- ScBiSe2Te, sheet, two layers, parallel, Te over a deeper Se: HSE06 hybrid DFT (remark: doubtful: the step to a band edge, which was taken from another method's bands, may not hold here) calculated minimum direct band gap 0.594 eV
- InSe, nanosheet, 2L, θ = 180°, Se atop Se: PBE+D3 calculated minimum direct band gap 1.282 eV
- WSe2, nanosheet: revPBE calculated minimum direct band gap 1.630 eV
- BiSbS3, nanosheet: revPBE+D3(BJ) calculated minimum direct band gap 1.281 eV